{"compound": "HfCd2O4", "space_group": "C2/m", "system": "+2.25% biaxial strain in the (001) plane, other dimensions held", "method": "PET-MAD-S 1.6 (machine-learned potential)", "remark": "without LO-TO splitting", "highest optical phonon frequency at Γ [1/cm]": 669}
{"compound": "PtVSSe3", "space_group": "Pm", "method": "rVV10", "remark": "without LO-TO splitting", "highest optical phonon frequency at Γ [1/cm]": 402}